Ga2Sn2S5 in Pna2_1 by Boltzmann equation in r²SCAN => relative coherence contribution to the lattice thermal conductivity at room temperature (BTE, r2SCAN) 13.98 %, r2SCAN Boltzmann-transport lattice thermal conductivity anisotropy (highest/lowest direction) at room temperature 1.23, 300 K lattice thermal conductivity (LTC) in the lowest-κ direction from r2SCAN Boltzmann transport calculations 1.31 W/(m·K), average relative linewidth ⟨Γ/ω⟩ at room temperature from the r2SCAN phonon Boltzmann equation 2.21 %, r2SCAN BTE lattice thermal conductivity at room temperature, averaged over x, y and z 1.41 W/(m·K), direction-averaged κ_L (r2SCAN, 300 K, 20 nm grains) 0.639 W/(m·K)